Calculated properties

| formula | case | method | remark | result |
|---|---|---|---|---|
| fcc Rh(100) contact to tetragonal TlAlF<sub>4</sub>(001) | - | r²SCAN+rVV10 with HSE06 band edges | this method failed a lab check: a barrier's change between two metals on one substrate | barrier height Φ<sub>Bn</sub> 2.58 eV; barrier height Φ<sub>Bp</sub> 2.69 eV |
| fcc Rh(111) contact to SiO<sub>2</sub>(101) (P4<sub>1</sub>2<sub>1</sub>2) | - | r²SCAN+rVV10 with HSE06 band edges | this method failed a lab check: a barrier's change between two metals on one substrate | barrier height Φ<sub>Bn</sub> 3.63 eV; barrier height Φ<sub>Bp</sub> 3.92 eV |
| Y<sub>3</sub>Si<sub>5</sub>/Si(110) stack, with W segregated at the interface | - | r²SCAN with HSE06 band edges | this method failed its lab check | barrier height Φ<sub>Bn</sub> 0.73 eV; barrier height Φ<sub>Bp</sub> 0.39 eV |
| fcc Pt(100) contact to tetragonal KN<sub>3</sub>(112) | - | r²SCAN+rVV10 with HSE06 band edges | this method failed a lab check: a barrier's change between two metals on one substrate | barrier height Φ<sub>Bn</sub> 2.98 eV; barrier height Φ<sub>Bp</sub> 2.54 eV |
| ScZn on InAlAs2(001) | - | r²SCAN with HSE06 band edges | this method failed its lab check | barrier height Φ<sub>Bn</sub> 0.23 eV; barrier height Φ<sub>Bp</sub> 1.13 eV |
| Si→As substitution at the WSi<sub>2</sub>(110)/Si(111) junction interface | 1.95 × 10¹⁴ atoms per square centimeter | r²SCAN | an idealized interface; this method failed its lab check | n-type Schottky barrier height 0.05 eV; p-type Schottky barrier height 0.73 eV |
| TiRe/4H-SiC(0001) stack | - | r²SCAN with HSE06 band edges | this method failed its lab check | barrier height Φ<sub>Bn</sub> 1.49 eV; barrier height Φ<sub>Bp</sub> 1.64 eV |
| GaN with an a-Si<sub>0.8</sub>P<sub>0.2</sub>O<sub>2.1</sub> overlayer | - | r²SCAN with hybrid band edges | a learned potential made the glass; this method failed a lab check: barrier for electrons | conduction band discontinuity (insulator relative to the semiconductor) 3.852 eV |